At the VASP (r2SCAN) level, GaP with 1×10¹⁷ cm⁻³ Zn at −0.18% strain shows a binding energy of 58.5 meV, a rms radius of 2.09 nm and a freeze-out temperature of 185 K.
According to VASP (r2SCAN), Mg-doped GaP (1.5×10¹³ cm⁻³) under +0.5% strain has a binding energy of 45.5 meV and a freeze-out temperature of 53.5 K.
According to VASP (r2SCAN), Si doped with 5.7×10¹⁴ cm⁻³ As under +0.08% strain has a binding energy of 38.1 meV, a rms radius of 2.83 nm and a freeze-out temperature of 61.4 K.
According to VASP (PBEsol), silicon under +0.3% strain with gallium impurities at a concentration of 3×10¹⁶/cm³ has a binding energy of 43.2 meV and a freeze-out temperature of 130 K.